Formula; Symmetry; Case; Functional; Remark; Result
gas-phase reaction WBr5 + H2 → WHBr4 + HBr; -; -; transition-state theory on CCSD(T)//ωB97M-V; "not checked against measurements; spin-orbit coupling is treated only roughly"; "log10 of the rate per molecule in s⁻¹ under 100 Pa of the co-reactant (200 °C) -6.7; log10 of the rate per molecule in s⁻¹ under 100 Pa of the co-reactant (300 °C) -4.9; log10 of the rate per molecule in s⁻¹ under 100 Pa of the co-reactant (400 °C) -3.7"
F⁻-promoted Si–O bond hydrolysis of the SiO2 cluster model Si(OSiH3)(OH)2-OSiH3 in water; -; 3 additional explicit water molecules, 1 M etchant, associative mechanism; PBE0-D3(BJ)/SMD//B3LYP-D4; this method missed its lab check; "Gibbs energy barrier at 25 °C (largest rise from the reactants or any minimum reached first) 73.7 kJ/mol; log10 of the Eyring rate per bond in s⁻¹ (25 °C, 1 mol/L of etchant) -0.1"
amorphous indium-gallium oxide (1:1 In:Ga); -; "Ga atom (bonded to 4 O; 3.81 Å from the defect) at an O vacancy holding one H (charge +1; as H on metal; the missing O was bonded to 2 In and 1 Ga; nearest metals In at 1.8 Å, In at 2.0 Å, Ga at 2.8 Å, In at 3.6 Å and Ga at 3.7 Å)"; HSE06 on r²SCAN geometries; "such values missed their lab check; a learned potential made the glass; includes a lasting rearrangement of the glass"; quadrupole coupling C_Q of ⁷¹Ga -11.2 MHz
In2O3 (amorphous); -; O atom (bonded to 4 In at 2.09 to 2.52 Å), melt-quench model no. 1, without defects; r²SCAN with semicore states; "such values missed their lab check; a learned potential made the glass"; quadrupole coupling C_Q of ¹⁷O 2.33 MHz
amorphous 2:2:1 indium-gallium-zinc oxide; -; "hydroxyl's O at interstitial H (charge -1; with two electrons trapped on metals)"; HSE06 ΔSCF on r²SCAN geometries; "a learned potential made the glass; without the cell's charged background, about 0.2 eV higher per unit of positive charge; some sites may ionize in a larger cell; some sites aren't minima in HSE06; some sites include a lasting rearrangement of the glass; most sites are probably less stable than at charge +1"; "core-level O 1s binding-energy shift (relative to its element's mean in the defect-free film, mean over 32 sites) 0.98 eV; core-level O 1s binding-energy shift (relative to its element's mean in the defect-free film, lowest of 32 sites) 0.01 eV; core-level O 1s binding-energy shift (relative to its element's mean in the defect-free film, highest of 32 sites) 2.20 eV; core-level O 1s binding-energy shift (relative to its element's mean in the defect-free film, mean over the 4 sites where it's bonded to 2 In) 0.44 eV; core-level O 1s binding-energy shift (relative to its element's mean in the defect-free film, mean over the 4 sites where it's bonded to 2 In and 1 Ga) 1.30 eV; core-level O 1s binding-energy shift (relative to its element's mean in the defect-free film, mean over the 5 sites where it's bonded to 2 In and 1 Zn) 0.99 eV"
ruthenium monosilicide; Pm-3m, no. 221; freestanding 0.82 nm (110) film, 4 atomic layers thick, [001] transport direction, T = 300 K; DFT (r2SCAN); not checked against measurements; "ballistic conductance per width (Fermi level shifted by -0.2 eV) 8.05 G₀/nm; ballistic conductance per width (Fermi level shifted by -0.1 eV) 8.29 G₀/nm; ballistic conductance per width (Fermi level shifted by +0.1 eV) 8.54 G₀/nm; ballistic conductance per width (Fermi level shifted by +0.2 eV) 8.27 G₀/nm"
Co(tmeda) adsorbed on Si-terminated CoSi2(111) precovered with 2.7 Co per nm²; -; 1.12 nm² cell, tmeda: tetramethylethylenediamine; RPBE//rev-vdW-DF2; the same calculation in rev-vdW-DF2 missed its lab check on clean surfaces; "formation energy (against Co(s), CH4(g), NH3(g) and H2(g)) 6.52 eV; change in adsorption energy from the clean surface (positive if weaker) -0.07 eV"
the gas-phase dissociation CBr2⁻ → CBr⁻ + Br; -; -; ωB97M-V//ωB97X-D3(BJ); not checked against measurements; dissociation energy at 0 K 3.06 eV
4H-SiC; P63mc; Mg on C's site, 4H polytype, quasi-cubic (k) C site, charge +4, Mg relaxed off the site, like an interstitial beside a vacancy, no free-carrier scattering, 1e20 defects/cm³, averaged over directions; PBEsol (partly with r²SCAN force constants) + T-matrix and Boltzmann transport; "the same calculation in r2SCAN missed its lab check on dopants that give free carriers; the defect's scattering is probably a little low; from a small supercell, whose images affect the defect strongly; rough, as an atom is too loosely held to be harmonic"; "reduction of the lattice thermal conductivity at 300 K 69 %; added thermal resistivity at 300 K 5.1 m K/kW"
reaction [Co(H2O)6]²⁺ + C3H5O3⁻ ⇌ [Co(C3H5O3)(H2O)5]⁺ + H2O in aqueous solution; -; ligand, in any protonation state: L-lactate; r²SCAN-D4/SMD//B3LYP-D4 with no outer waters; "the same calculation in ωB97M-V/SMD missed its lab check; the method's mean absolute error on like measurements is 8.8 log units"; log10 of the binding constant at 25 °C 6.1
(001) silicon with ZrO2 over an interlayer of SiO2; -; "O atom (bonded to 1 Si at 1.64 Å and 1 Zr at 1.96 Å with an angle of 128°; 2.0 Å into the amorphous SiO2 from the SiO2/ZrO2 interface nearest the channel's upper face) in a stack"; PBEsol ΔSCF on HSE06 geometries; "atoms' shifts narrowly missed their lab check; one small model of the interface; a final state kept from drawing electrons into an empty level"; "core-level O 1s binding-energy shift (relative to the mean line inside the amorphous SiO2 on the channel's upper face) -0.79 eV; initial-state part of the O 1s shift (relative to the mean line inside the amorphous SiO2 on the channel's upper face) -0.17 eV; final-state (screening) part of the O 1s shift (relative to the mean line inside the amorphous SiO2 on the channel's upper face) -0.62 eV"
ε-NiIn; P6/mmm, no. 191; -; RPBE + Boltzmann transport; the same calculation in r2SCAN missed its lab check; "phonon-limited resistivity at 295 K (along a) 29.8 μΩ cm; phonon-limited resistivity at 295 K (along c) 4.37 μΩ cm; phonon-limited resistivity at 295 K (averaged over directions) 10.1 μΩ cm"
surface reaction RuOF4(ads) + BH2(ads) → RuOF3(ads) + BH2F(ads) on Ru(0001); -; -; r²SCAN+rVV10//rev-vdW-DF2; the same calculation in rev-vdW-DF2 missed its lab check; activation barrier from the separately adsorbed reactants 0.76 eV
molybdenum; Im-3m, no. 229; -; PBEsol + non-self-consistent spin-orbit coupling on rescaled r²SCAN geometries; not checked against measurements; bulk ballistic conductance per area at 300 K (along [10-1]) 1.22 ×10¹⁵ S/m²
AlF adsorbed on Al/Ir-terminated IrAl(110); -; -; optB88-vdW//rev-vdW-DF2; the same calculation in rev-vdW-DF2 missed its lab check on binding energies; "harmonic free energy of adsorption at 10 Pa (200 °C) -1.90 eV; harmonic free energy of adsorption at 10 Pa (300 °C) -1.67 eV; harmonic free energy of adsorption at 10 Pa (400 °C) -1.44 eV"
t-phase (P42/nmc) HfO2 containing 6.25 at.% La on a cation basis and compensating V_O on 1.56% of the O sites, with La successively filling adjacent cation planes parallel to (001) of the polar phase; -; relaxed lattice, Hf30La2O63 simulation cell; DFT (LDA); "not checked against measurements; the tetragonal cell is distorted, and is tetragonal only on average"; calculated band gap (counting any defect levels) 4.11 eV
the gas-phase dissociation POF2 → PF2 + O; -; -; r²SCAN-D4//ωB97X-D3(BJ); not checked against measurements; bond dissociation energy at 0 K 5.32 eV
one antimony atom on free-standing monolayer 1H-MoS2 with a vacancy of one molybdenum and three of its sulfur neighbours (cut from the upper face); -; -; RPBE on r²SCAN+rVV10 geometries; "not checked against measurements; leaving the opening costs more"; "barrier to pass through the sheet from where it lands (from above) 1.01 eV; barrier to pass through the sheet from where it lands (from below) 0.92 eV"
clean (10-10)-oriented slab of wurtzite ZnO; -; reaction ZnCl2* + PMe3(g) → ZnCl2(PMe3)* at a top Zn atom (originally bonded to 3 O), 1.34 nm² supercell; r²SCAN+rVV10; "not checked against measurements; a state may be metastable"; reaction energy of the ligand's uptake -1.45 eV
wurtzite aluminium nitride; -; Mn dopant on an Al site, charge-state-specific ground-state geometry; hybrid DFT (HSE06); not checked against measurements; "change in formation energy at a hydrostatic volume change of -1.5% (charge 0) 56 meV; change in formation energy at a hydrostatic volume change of +1.5% (charge 0) -55 meV; change in formation energy at -2% biaxial strain in the (001) plane (charge 0) 238 meV; change in formation energy at +2% biaxial strain in the (001) plane (charge 0) -262 meV; change in formation energy at -1% strain under uniaxial stress along [100] in the most favourable orientation (charge 0) 42 meV; change in formation energy at +1% strain under uniaxial stress along [100] in the most favourable orientation (charge 0) -47 meV"
2H-WS2 (P63/mmc) substitutionally doped with niobium to 7.7×10²⁰ cm⁻³ (4.17% of the tungsten sites); -; layered crystal in bulk form, neutral dopant superlattice, r2SCAN+rVV10 cell parameters of the undoped host, SOC excluded; LAK on r²SCAN+rVV10 geometries; the same calculation in HSE06 missed its lab check; "optical effective mass (undoped host with as many holes in rigid bands) 0.776 m_e; unscreened plasma energy (undoped host with as many holes in rigid bands) 1.17 eV"
single O atom inserted into amorphous Ta36Si14N50; -; in one cell, at the most stable site, with nearby atoms Ta 2.10, Ta 2.12, Ta 2.13, N 2.36, Ta 2.42 Å away, without zero-point energy; DFT (r2SCAN); "not checked against measurements; the glass itself settled at a site, which makes this unsure; a cell of the glass isn't fully settled; a learned potential made the glass"; solution energy at the most stable site (per atom, from triplet O2 gas) -4.02 eV
amorphous SiO2 surface of 4.1 OH/nm² carrying the O-MoO2Br* product of the MoO2Br2 step O-H* + MoO2Br2 → O-MoO2Br* + HBr; -; H2 adsorbed, 1.45 nm² supercell, gas pressure 10 Pa; transition-state theory on HSE06-D3(BJ)//r²SCAN+rVV10; "not checked against measurements; one patch of a glass that a learned potential made; the slab has a lower form"; log10 of the equilibrium fractional coverage by the intact molecule, ignoring reactions (250 °C) -7.1
GaAs (F-43m) with C on 6.25% of the As sites (1.4×10²¹ cm⁻³); -; periodic array of neutral dopants, at the undoped r2SCAN lattice, no spin-orbit coupling; TASK on r²SCAN geometries; the same calculation in HSE06 missed its lab check; "rise of the absorption edge 0.337 eV; optical effective mass of the holes 0.444 m_e; unscreened plasma energy 2.06 eV"
gas-phase ion-pair formation e⁻ + SbH2(iPr) → SbH2⁻ + iPr⁺ + e⁻; -; -; B2GP-PLYP-D3(BJ)//ωB97X-D3(BJ); not checked against measurements; thermochemical threshold energy at 0 K 8.18 eV
HfF4(100) surface with one added formula unit of HfF4; -; reaction Hf(CH3)3* + F* → HfF(CH3)3(g) at the added Hf atom (originally bonded to 6 F), 1.52 nm² supercell; ωB97M-V//r²SCAN+rVV10; not checked against measurements; desorption energy of the etch product 1.75 eV
the second transition state in the aqueous cleavage of the Ge-Si bond of Ge(SiH3)(OH)2-SiH3 (a cluster model of SiGe) by NH2O⁻; -; "3 further explicit waters, etchant at 1 mol/L, associative path; at this point: Ge-Si breaks"; ωB97M-V/SMD//B3LYP-D4; -; "Ge-Si Wiberg bond order (bond to the leaving group) 0.10; intrinsic atomic orbital charge on the central Ge 1.25 e; intrinsic atomic orbital charge on the leaving Si -0.29 e"
amorphous 4:1:1 indium-gallium-zinc oxide; -; O atom (bonded to 2 In and 1 Ga at 1.86 to 2.10 Å), melt-quench model no. 3, without defects; HSE06 on r²SCAN geometries; "such values missed their lab check; a learned potential made the glass"; quadrupole coupling C_Q of ¹⁷O 4.80 MHz
a shorted capacitor of tetragonal (P4mm) PbTiO3 (001) between SrO-ended SrRuO3(001) electrodes; -; 17 cation planes thick, ending in TiO2, cubic perovskite SrRuO3 strained to fit the film, abrupt single-domain model; TASK on r²SCAN+rVV10 geometries; "the same calculation in HSE06 missed its lab check; sensitive to spin; carriers spilled into the film in r2SCAN+rVV10, so barriers and fields reflect a pinned band edge, not the interface"; "electron barrier (interface that the polarization points away from) 1.71 eV; electron barrier (interface that the polarization points toward) 0.09 eV; hole barrier (interface that the polarization points away from) 0.73 eV; hole barrier (interface that the polarization points toward) 2.35 eV"
vapor-phase elimination of atomic Cl from IrO2Cl to give IrO2; -; -; B2GP-PLYP-D3(BJ)//ωB97X-D3(BJ); not checked against measurements; bond dissociation energy at 0 K 3.54 eV
product-side complex on the gas-phase silylation pathway from ZrF4 + SiH4 to Zr(SiH3)F3 + HF; -; calculated as a singlet; PW6B95-D3(BJ)//ωB97X-D3(BJ); not checked against measurements; enthalpy at 298 K relative to the separated reactants 182.8 kJ/mol
bare a-InGaZnO4; -; "surface O atom (bonded to Ga, and to Si of the adsorbate; 0.5 Å above the adsorbate-free surface's top heavy atom) beside reacted SiH2Cl2 (split into ClH2Si (on O and Zn) and Cl (on Ga)), adsorbed at an areal density of 0.86/nm²"; HSE06 ΔSCF on r²SCAN+rVV10 geometries; "its lab check passed, but had no case like this; one small patch, and a learned potential made the glass; other products may be lower"; "core-level O 1s binding energy (from the vacuum level of the adsorbate-free surface, calibrated to one measured line) 537.31 eV; core-level O 1s binding-energy shift (relative to the substrate's own line) 1.26 eV"